Q: What does r2SCAN+rVV10//rev-vdW-DF2 give for the surface reaction AlH2(N(CH3)3)(ads) → AlH2(ads) + N(CH3)3(ads) on Al3Ta(110) with Al termination (remark: the same calculation in rev-vdW-DF2 missed its lab check)?
A: The reaction barrier measured from the adsorbed reactant is 0.81 eV.

Task: estimate the HSE06-D3//r2SCAN+rVV10 result for Ti(NMe2)4 adsorbed on bare amorphous InGaZnO4 (coverage 0.86 per nm², reacted: split into TiC6H18N3 (on O and Zn) and C2H6N (on Ga), 1 Ti-N bond opened) (remark: not checked against measurements; one small patch, and a learned potential made the glass; other products may be lower).
Answer: adsorption energy of the reacted state relative to the gas-phase molecule (negative if exothermic) -3.97 eV

Q: What does scalar-relativistic CCSD(T) give for an isolated neutral Sc–Os atom pair (head-on impact, CM-frame energies, lowest electronic state obtained) (remark: not checked against measurements; lacks spin-orbit coupling, which matters here)?
A: The distance of closest approach at 1 eV is 1.610 angstrom, the distance of closest approach at 3 eV is 1.551 angstrom, the distance of closest approach at 10 eV is 1.433 angstrom, the distance of closest approach at 30 eV is 1.272 angstrom and the distance of closest approach at 100 eV is 1.052 angstrom.

Q: What does ωB97M-V/SMD//B3LYP-D4 give for the aqueous cleavage of the Ge-O bond of Ge(GeH3)3-OH (a cluster model of germanium) by HF (3 further explicit waters, etchant at 1 mol/L, direct path with no adduct) (remark: this method missed its lab check)?
A: The E_el(reactant complex) − E_el(separated reactants) is -36.9 kJ/mol, the electronic energy of the transition state relative to the separated reactants (Ge-F forms, Ge-O breaks and 4 H transfers) is 15.8 kJ/mol and the product complex (PC) electronic energy relative to infinitely separated reactants is -51.9 kJ/mol.

Q: What does r2SCAN+rVV10 on rescaled rev-vdW-DF2 geometries give for N substituting for one Al atom at a depth of 4.2 Å in Al/Ru-terminated RuAl(110) (N moves off-site on relaxation) (remark: the same calculation in rev-vdW-DF2 missed its lab check on pure metals; the slab may have a lower magnetic state)?
A: The E_subst for N replacing Al, with μ(N) = E(NH3, gas) − (3/2)E(H2, gas) and μ(Al) = E(solid Al) per atom is 4.84 eV.

Q: What does r2SCAN on HSE06 geometries give for C on Al's site in alpha-Al2O3 (R-3c) (charge +2, spin 1/2, about C1 symmetry, nucleus: Al with 5 O at 1.80 to 1.93 Å, 1.88 Å from the atom with the most spin) (remark: the isotropic part lacks core polarization)?
A: The ²⁷Al isotropic hyperfine coupling constant is -18.3 MHz and the axial hyperfine coupling constant b of ²⁷Al with A∥ = a + 2b is 0.86 MHz.

Task: estimate the LAK on r2SCAN geometries result for an In atom (neighbours O at 2.11, 2.11, 2.12, 2.19 and 2.25 Å; nearest metal In at 3.14 Å; 2.17 Å from the defect) at an O vacancy (charge +1; the missing O was bonded to 3 In; nearest metals In at 1.7 Å, In at 2.2 Å, In at 2.3 Å, Ga at 3.1 Å and Zn at 3.4 Å) in amorphous oxide with a metal composition of In:Ga:Zn = 2:3:1 (remark: a learned potential made the glass; this form is never the stable one in HSE06).
Answer: s contribution to the local spin moment in the PAW sphere 0.010 electrons, p-orbital spin population in the atom's PAW sphere 0.008 electrons and n_d↑ − n_d↓ in the atom's PAW sphere 0.006 electrons

Q: What does rev-vdW-DF2//r2SCAN+rVV10 give for the reaction O-H* + Hf(OtBu)4 → O-Hf(OtBu)3* + tBuOH (Hf(OtBu)4 = tetrakis(tert-butoxo)hafnium) at a full inhibitor layer of trimethoxy(propyl)silane (bound by Si(nPr)(OMe)3 + H* → SiC5H13O2* + CH4O; 2.5 per nm²), less one molecule per cell, on amorphous HfO2 with 6.7 OH per 100 Å² of surface (lateral cell area: 1.19 nm²) (remark: not checked against measurements; from a constrained structure, not a true saddle; one patch of a glass that a learned potential made; the top may be a constrained point on the way into the layer)?
A: The apparent barrier (transition state vs. separated reactants) is 0.27 eV and the ΔE_TS, inhibited minus uninhibited surface, each at its best site is 1.78 eV.

Task: estimate the r2SCAN with a full core hole result for an O atom (neighbours Zn at 1.89 Å (which has 4 O), Zn at 1.91 Å (4 O), Zn at 2.07 Å (3 O), In at 2.21 Å (7 O); 2.88 Å from the defect) at an O vacancy (charge 0; the missing O was bonded to 1 In and 3 Zn; nearest metals In at 1.5 Å, Zn at 1.5 Å, Zn at 2.4 Å, Zn at 2.9 Å and In at 3.5 Å) in amorphous oxide with a metal composition of In:Ga:Zn = 5:1:6 (remark: such values missed their lab check; a learned potential made the glass; it may ionize in a larger cell).
Answer: O K-edge XANES onset shift (same atom, with defect minus without) 0.51 eV and defect-induced shift of the same atom's O K-edge absorption centroid 0.25 eV

Task: estimate the a mean-field microkinetic model on optB88-vdW//rev-vdW-DF2 (worse than guessing on published processes) result for ABC-type thermal Ir ALD on Ir(111) (A: Ir(acac)(CO)2, B: O3, C: H2) (doses: 10 Pa for 2 s then 100 Pa for 10 s then 100 Pa for 10 s, with 5 s purges, acac: acetylacetonate) (remark: this model missed its lab check; the model has no sink for the precursor's carbon, so any that stays limits growth; self-limited growth).
Answer: net number of Ir atoms deposited per unit area per cycle at 200 °C 2.1 atoms/nm² and net number of Ir atoms deposited per unit area per cycle at 300 °C 3.7 atoms/nm²

Q: What does scalar-relativistic Hartree-Fock give for an isolated pair of neutral Mg and Nb atoms (lowest electronic state found, head-on collision, by centre-of-mass energy) (remark: not checked against measurements)?
A: The distance of closest approach at 1 eV is 2.349 angstrom, the distance of closest approach at 3 eV is 2.000 angstrom, the distance of closest approach at 10 eV is 1.637 angstrom, the distance of closest approach at 30 eV is 1.320 angstrom, the distance of closest approach at 100 eV is 1.001 angstrom and the distance of closest approach at 300 eV is 0.722 angstrom.

Task: estimate the ωB97M-V/SMD//B3LYP-D4 with no outer waters result for aqueous complex formation ([Pd(H2O)4]^2+ + C2H3O2^- = [Pd(C2H3O2)(H2O)3]^+ + H2O) (ligand, in any protonation state: acetate) (remark: this method missed its lab check; the method's mean absolute error on like measurements is 8.1 log units).
Answer: log K for binding at 25 °C 14.7 and standard Gibbs free energy of reaction at 25 °C -83.8 kJ/mol

Q: What does r2SCAN-D4//ωB97X-D3(BJ) give for the gas-phase ion-pair formation e⁻ + HfCl(NMe2) → Hf(NMe2)⁺ + Cl⁻ + e⁻ (remark: not checked against measurements; the spin-orbit correction may lower a closed shell slightly too much)?
A: The 0 K thermochemical threshold energy is 7.65 eV.

Q: What does PBEsol on r2SCAN+rVV10 geometries give for an isolated slab with 4 metal-atom layers built from bulk P21/c ZrO2 in the (001) orientation (after adsorption of 2 H2O per 27 Å² on each of the two surfaces) (remark: not checked against measurements)?
A: The relative energy ΔE taking the bulk m-phase (P21/c) and isolated H2O at 0 K as zero is -56.3 meV per cation.

Q: What does r2SCAN+rVV10 give for intralayer interstitial Si in free-standing monolayer MoSe2 (2H phase) (remark: the same atoms are lower as another defect; such values missed their lab check)?
A: The ε(+/0) − E_v is -0.16 eV, the donor ionization energy (+/0) is 1.73 eV, the CTL (+1/0) w.r.t. vacuum is -5.74 eV, the acceptor ionization energy (0/-) is 1.90 eV, the E_c − ε(0/-) is -0.33 eV and the CTL (0/-1) w.r.t. vacuum is -3.68 eV.

Task: estimate the ωB97M-V/SMD//B3LYP-D4 result for the intermediate in the aqueous oxidation of the Si-C bond of Si(OH)3-CH2SiH3 (a cluster model of SiC or SiCO) by HO2⁻ (3 further explicit waters, etchant at 1 mol/L, multistep oxidation; at this point: adduct).
Answer: Wiberg bond order between the central Si and the leaving C 0.72, IAO partial charge of the central Si 1.76 e and q_IAO(leaving C) -1.11 e

Q: What does B2GP-PLYP-D3(BJ)//ωB97X-D3(BJ) give for the gas-phase dissociative electron attachment e⁻ + Al(NMe2)2 → Al(NMe2) + NMe2⁻ (remark: not checked against measurements)?
A: The 0 K thermochemical threshold energy is 1.55 eV.

Task: estimate the r2SCAN+rVV10 result for a freestanding (10-10)-oriented film of wurtzite AlN (P63mc, 6 cation layers thick) (lateral cell dimensions optimized, as-cut areas used, no adsorbates) (remark: not checked against measurements).
Answer: effective coordination number (ECoN) of cation layer 1, counted from the surface (average of the two surfaces) 3.4, effective coordination number (ECoN) of cation layer 2, counted from the surface (average of the two surfaces) 4.0 and effective coordination number (ECoN) of cation layer 3, counted from the surface (average of the two surfaces) 4.0

Q: What does HISS + one-dimensional multiphonon theory with HSE06 coupling give for the point defect Al_In in c-In2O3 (6-fold O-coordinated In site, mean distance 2.19 Å, total magnetic moment 1 μB for q = +1 and 0 μB for q = 0, metastable configuration for q = 0) (remark: the carrier changes its orbital on the way; other routes probably dominate; such values missed their lab check badly, and real capture can be far faster)?
A: The σ_n (direct multiphonon, 300 K, q = +1) is 7.1e-19 cm².

Q: What does HSE06-D3//r2SCAN+rVV10 give for NH2 on an a-SiO2 surface with an OH density of 4.1 nm⁻² (molecular adsorbate, areal density 0.69 nm⁻²) (remark: the same calculation in r2SCAN+rVV10 missed its lab check; one small patch, and a learned potential made the glass; the surface is metastable, as it has a lower form)?
A: The ΔE_ads (negative means binding) is -0.74 eV.

Q: What does HSE06-D3(BJ)//r2SCAN+rVV10 give for the reaction BCl3(g) + H* → BCl2* + HCl(g) (exchange with a surface group; the two bonds swap partners) at a surface Ge atom next to Ge on H-covered Si(001)-2×1 (2.36 nm² cell) (remark: not checked against measurements)?
A: The E_ads before reaction (negative = bound) is -0.35 eV, the reaction energy after desorption of the gaseous product, relative to the separated reactants is 0.39 eV, the reaction energy to the adsorbed product state, referenced to the separated reactants, before desorption is 0.21 eV and the energy needed to release the adsorbed product into the gas phase is 0.18 eV.

Task: estimate the scalar-relativistic r2SCAN result for an isolated neutral Tc–Au atom pair (lowest state found, repulsive part of V(R), classical collision of moving Au with stationary Tc, lab-frame projectile energy) (remark: not checked against measurements).
Answer: nuclear stopping power per unit atomic number density at 301 eV 693 eV Å², nuclear stopping power per unit atomic number density at 904 eV 1370 eV Å², nuclear stopping power per unit atomic number density at 3012 eV 2710 eV Å² and nuclear stopping power per unit atomic number density at 9035 eV 4580 eV Å²

Q: What does RPBE on r2SCAN+rVV10 geometries give for Ag/InSe monolayer with one upper-face Se monovacancy (one Ag atom, no substrate) (remark: not checked against measurements)?
A: The through-sheet diffusion barrier from above, starting at the landing site is 1.38 eV and the E_a for penetration of the sheet from below, from the landing site is 0.94 eV.

Task: estimate the RPBE on rescaled r2SCAN geometries result for the point defect H_i in Au (Fm-3m, cubic) (ground-state site, H source gas: H2).
Answer: E_sol (no ZPE) 1.03 eV and ΔE_sol (with r2SCAN ZPE correction) 1.03 eV

Q: What does r2SCAN+rVV10 give for the etch step (*Si)2(*SiF)CF → the surface without it + CF2(g) (CF2 leaving, with its neighbour's F; C in place of the reacting Si atom) on (100) silicon with a 2×1 dimer reconstruction and every dimer atom singly F-terminated (periodic slab with a lateral area of 1.18 nm²) (remark: this method missed its lab check on barriers; for the first to leave a perfect terrace; the products lie above the transition state; the saddle covers only part of the step)?
A: The reaction barrier height is 4.52 eV and the overall activation energy (maximum energy rise from any state to any later state, desorption included) is 6.53 eV.

Q: What does HISS give for V_O near the interface of amorphous HfO2 deposited on monolayer WSe2 (3-coordinated site (all Hf) in amorphous HfO2, 4.2 Å away from interface 2) (remark: one site in one model; one charge is only metastable; a nearby site is lower; a lower state of another sort isn't counted; not converged with the cell's size; a lower structure may be missing; the same calculation in HSE06 missed its lab check)?
A: The E(+2/0) − E_v, 1L-WSe2 is 1.86 eV.

Task: estimate the r2SCAN result for the point defect Sr_Si in sinoite (Si2ON2) (remark: this charge state isn't settled).
Answer: shortest Sr–O bond length, q = +2 2.24 angstrom, off-centre displacement of the Sr atom at charge +2 2.21 angstrom, shortest Sr–O bond length, q = -1 2.21 angstrom, off-centre displacement of the Sr atom at charge -1 2.01 angstrom, shortest Sr–O bond length, q = -2 2.23 angstrom and off-centre displacement of the Sr atom at charge -2 0.94 angstrom

Task: estimate the RPBE//rev-vdW-DF2 result for Al(acac)(CH3)2/Mo(321) (acac: acetylacetonate) (remark: the same calculation in rev-vdW-DF2 missed its lab check; some starts fell apart, so it may be short-lived).
Answer: binding energy to the surface (negative if bound) -1.46 eV and formation energy relative to Al(s), CH4(g), H2O(g) and H2(g) 4.34 eV

Task: estimate the ωB97M-V//ωB97X-D3(BJ) result for bond cleavage in gaseous RuF(CO)3⁻ yielding Ru(CO)3⁻ and a neutral F atom (remark: not checked against measurements; unsure, as CCSD(T) disagrees).
Answer: dissociation energy at 0 K 5.20 eV

Q: What does r2SCAN on PBEsol geometries give for a random distribution of interstitial nitrogen in TiSi2 (Fddd, orthorhombic) (concentration of 2.9 per 100 host sites)?
A: The approx. Ti share of PDOS(E_F) is 81 %, the approx. Si share of PDOS(E_F) is 18 % and the approx. N share of PDOS(E_F) is 1 %.

Q: What does r2SCAN + SOC + Boltzmann transport with a constant relaxation time give for YCoSi2 (Cmcm, orthorhombic) (structure optimized with r2SCAN, axes chosen so that b > a > c) (remark: the same calculation in r2SCAN missed its lab check on Hall coefficients for a constant mean free path; so anisotropic that a polycrystal's value can lie far from the mean)?
A: The ordinary R_H (B ∥ a, B → 0, 295 K) is 2.43 ×10⁻¹⁰ m³/C, the ordinary low-field Hall coefficient R_H for B ∥ b at 295 K (negative for electrons) is 0.615 ×10⁻¹⁰ m³/C, the low-field ordinary Hall coefficient R_H at 295 K for B ∥ c is 1.40 ×10⁻¹⁰ m³/C and the ordinary Hall coefficient R_0 in the weak-field limit at 295 K, averaged over directions (negative for electron-like carriers) is 1.48 ×10⁻¹⁰ m³/C.

Q: What does harmonic transition-state theory on rev-vdW-DF2 give for the elementary step Ti(NH2)Cl* → TiCl* + NH2* on TiN(100) with mixed N/Ti termination (remark: this method missed its lab check on barriers)?
A: The base-10 logarithm of the forward reaction rate constant in s⁻¹ at 200 °C is -9.1, the base-10 logarithm of the forward reaction rate constant in s⁻¹ at 300 °C is -5.3, the base-10 logarithm of the forward reaction rate constant in s⁻¹ at 400 °C is -2.6 and the log10 of the backward rate constant in site⁻¹ s⁻¹ at 300 °C and unit coverages is 10.8.